First-principles data

- a-InGaZnO4 (cooling rate 3 K/ps), In atom (bonded to 6 O at 2.08 to 2.36 Å), defect-free, quenched sample 1: LAK on r²SCAN geometries (remark: such values missed their lab check, which had only other elements; a learned potential made the glass; the sign means little, as η is near 1) ¹¹⁵In quadrupolar coupling constant C_Q 238 MHz